First-principles data

Calculations on an atomically thin sheet of ClOTi (in the unit cell of VOCl) with DFT-PBEsol yield a mean distance to the nearest neighbour of 2.079 Å, a height between the outermost atoms of 4.932 Å and a mean distance from the Ti site to its 4 nearest neighbours of 2.008 Å.
With DFT-PBE, we obtain for orthorhombic Co7Fe2MnPt2 (space group Pmm2) (+3% [100]/[010] shear strain) a mean distance to the nearest neighbour of 2.504 Å, a shortest distance from Pt to its first shell of neighbours of 2.566 Å and a longest distance from Pt to its first shell of neighbours of 2.774 Å.
Calculations on a sheet of ZrTiSe4 (-0.8% biaxial strain in its plane) with DFT-PBE yield a mean distance to the nearest neighbour of 2.601 Å, a height between the outermost atoms of 3.207 Å, a shortest distance from Zr to its first shell of neighbours of 2.677 Å and a longest distance from Zr to its first shell of neighbours of 2.678 Å.
With DFT-PBE, we obtain for monoclinic Al3GaO8Zn2 (space group Cm) ((001) plane strained biaxially by +1.5%, remaining dimensions unchanged) a mean distance to the nearest neighbour of 1.940 Å, a shortest distance from Al to its first shell of neighbours of 1.769 Å and a longest distance from Al to its first shell of neighbours of 2.064 Å.
With DFT-PBEsol, we obtain for orthorhombic AlCuIr (space group Fmmm) (in the unit cell of CoCuAl) a mean distance to the nearest neighbour of 2.382 Å and a mean distance from the Ir site to its first shell of neighbours of 2.451 Å.
With DFT (r2SCAN), we obtain for a sheet of TaWTe3S a mean distance to the nearest neighbour of 2.595 Å, a height between the outermost atoms of 3.916 Å, a lattice constant a of 7.070 Å, a lattice constant b of 12.28 Å and a mean distance from the Ta site to its first shell of neighbours of 2.414 Å.
Calculations on hexagonal CdS (space group P63mc) (in the unit cell of CdSe) with DFT-PBEsol yield a mean distance to the nearest neighbour of 2.635 Å and a mean distance from the S site to its 4 nearest neighbours of 2.638 Å.
With DFT-PBEsol, we obtain for tetragonal Hg5S4Te (space group I-4m2) (in the unit cell of Cd5S4Te) a mean distance to the nearest neighbour of 2.562 Å and a mean distance from the Hg site to its 4 nearest neighbours of 2.585 Å.
Calculations on monoclinic Co3Ni2Si10 (space group C2/m) (under uniaxial strain of +2% in the [010] direction, other dimensions fixed) with DFT-PBE yield a mean distance to the nearest neighbour of 2.321 Å, a shortest distance from Si to its first shell of neighbours of 2.302 Å and a longest distance from Si to its first shell of neighbours of 2.729 Å.
Calculations on hexagonal C2GeSn3 (space group P63mc) ((0001) plane strained biaxially by -2.25%, remaining dimensions unchanged) with DFT (r2SCAN) yield a mean distance to the nearest neighbour of 2.249 Å, a shortest distance from Sn to its first shell of neighbours of 2.185 Å and a longest distance from Sn to its first shell of neighbours of 2.238 Å.
Calculations on tetragonal GeO8Zr3 (space group I-42m) (under uniaxial strain of +1% in the [100] direction, other dimensions fixed) with DFT-PBE yield a mean distance to the nearest neighbour of 1.967 Å, a shortest distance from Zr to its first shell of neighbours of 2.058 Å and a longest distance from Zr to its first shell of neighbours of 2.240 Å.
Calculations on a sheet of Sn3C5 with DFT-PBE yield a mean distance to the nearest neighbour of 1.718 Å, a height between the outermost atoms of 3.817 Å, a lattice constant a of 3.414 Å, a lattice constant b of 5.984 Å and a mean distance from the Sn site to its first shell of neighbours of 2.195 Å.
With rev-vdW-DF2, we obtain for monoclinic AlB2In3N6 (space group Cm) (in the unit cell of Ga3AlB2N6) a mean distance to the nearest neighbour of 1.756 Å and a mean distance from the In site to its first shell of neighbours of 2.168 Å.
With DFT-PBEsol, we obtain for an atomically thin sheet of Br4CdZn a mean distance to the nearest neighbour of 2.640 Å, a height between the outermost atoms of 3.069 Å, a lattice constant a of 3.830 Å, a lattice constant b of 6.689 Å and a mean distance from the Br site to its 3 nearest neighbours of 2.687 Å.
With DFT-PBEsol, we obtain for trigonal C6Si5Sn (space group P3m1) (under uniaxial strain of -4.5% in the [0001] direction, other dimensions fixed) a mean distance to the nearest neighbour of 1.850 Å, a shortest distance from Si to its first shell of neighbours of 1.795 Å and a longest distance from Si to its first shell of neighbours of 1.909 Å.
Calculations on rhombohedral GePb3Si6 (space group R3m) (in the unit cell of Sn3GeSi6) with DFT-PBEsol yield a mean distance to the nearest neighbour of 2.429 Å and a mean distance from the Pb site to its 4 nearest neighbours of 2.592 Å.